Calculated properties

1. wurtzite-stannite Cu2ZnGeS4 [Pmn2_1, No. 31], under uniaxial strain of +1.6% in the [010] direction: PBEsol electron effective mass 0.13 m_0
2. Pb3SnMgTe5 [R3m, No. 160]: LDA electron effective mass 0.14 m_0
3. Ta2Se5 [Pmmn, No. 59]: HSE06+D3 electron effective mass 0.73 m_0
4. Zn2AlNS2 [Cmc2_1, No. 36]: r2SCAN electron effective mass 0.23 m_0